Computed values

formula, space group, case, theory, remark, result
fluorinated wurtzite ZnO(10-10) (F coverage 11.9 nm⁻²), -, "surface O atom (bonded to H and 3 Zn; 1.7 Å below the adsorbate-free surface's top heavy atom) beside reacted HF (split into F (on Zn) and H (on O)), surface coverage 0.75 nm⁻²", r²SCAN on r²SCAN+rVV10 geometries, "the surface is metastable, as it has a lower form; other products may be lower", "ground-state partial charge on O from Bader analysis -1.28 e; Q_Bader of O (final state, incl. core-hole charge) -0.98 e"
monoclinic HfO2, -, "(Nb_Hf–Lu_Hf) defect complex, in the q = 0 charge state", r²SCAN, -, "Bader atomic charge at a single O site (distance to defect centre: 0.6 Å) -1.21 e; O Bader charge (mean of 2 atoms, 2.4 Å from defect centre) -1.31 e; Bader atomic charge at a single O site (distance to defect centre: 2.5 Å) -1.31 e; Bader atomic charge at a single O site (distance to defect centre: 2.8 Å) -1.23 e; O Bader charge (mean of 2 atoms, 2.9 Å from defect centre) -1.35 e; Bader atomic charge at a single O site (distance to defect centre: 3.0 Å) -1.26 e"
hexagonal La2O3, P-3m1, "Ge on La's site next to Zr on La's site, charge -2, atom: O with 1 Zr at 2.03 Å and 2 La at 2.32 to 2.33 Å, 2.0 Å from the defect", r²SCAN, -, ground-state q_Bader(O) -1.32 e; defect-induced change in the Bader charge on oxygen 0.05 e
"fluorinated bixbyite In2O3(111), with 3.4 bridging F per nm²", -, "surface O atom (bonded to H and 3 In; 0.7 Å below the adsorbate-free surface's top heavy atom) beside reacted HCl (split into Cl (on In) and H (on O)), coverage 0.56 per nm²", r²SCAN on r²SCAN+rVV10 geometries, other products may be lower, "ground-state partial charge on O from Bader analysis -1.31 e; Q_Bader of O (final state, incl. core-hole charge) -0.85 e"
clean amorphous Al2O3 surface, -, "O atom (bonded to C, and to Al of the surface) of intact adsorbed acetic acid, surface coverage 0.90 nm⁻²", r²SCAN on r²SCAN+rVV10 geometries, "one small patch, and a learned potential made the glass; at best metastable, as a reacted form is lower", "ground-state partial charge on O from Bader analysis -1.34 e; Q_Bader of O (final state, incl. core-hole charge) -0.77 e; adsorbate Bader electron gain in the core-hole state (overstates charge transfer) 0.13"
surface-hydroxylated m-ZrO2(-111) (4.5 OH_br/nm²), -, "surface O atom (bonded to H and Zr, and to Hf of the adsorbate; donating an H bond to O; 0.9 Å above the adsorbate-free surface's top heavy atom) beside reacted HfCp2Cl2 (split into C10H10ClHf (on O) and Cl (on Zr)), surface coverage 0.75 nm⁻²", r²SCAN on r²SCAN+rVV10 geometries, other products may be lower, "ground-state partial charge on O from Bader analysis -1.33 e; Q_Bader of O (final state, incl. core-hole charge) -0.85 e"
HfZrO4, Pc, "(Sr_Hf–La_Zr) defect complex, polar orthorhombic phase, Hf and Zr in alternate (001) planes, charge -1, atom: O with 1 O at 1.49 Å, 1 Hf at 2.10 Å, 1 Sr at 2.40 Å, 1 La at 2.53 Å and 1 Zr at 2.56 Å, 2.4 Å from the defect", r²SCAN, -, ground-state q_Bader(O) -0.76 e; defect-induced change in the Bader charge on oxygen 0.56 e
Cu(111) (clean surface), -, "O atom (bonded to C and Si; one of 3 alike) of intact adsorbed Si(OEt)4, surface coverage 0.67 nm⁻²", r²SCAN on r²SCAN+rVV10 geometries, -, "ground-state partial charge on O from Bader analysis -1.39 e; Q_Bader of O (final state, incl. core-hole charge) -0.82 e; adsorbate Bader electron gain in the core-hole state (overstates charge transfer) 0.30; CLS_max − CLS_min for O 1s over like atoms (initial state) 0.15 eV"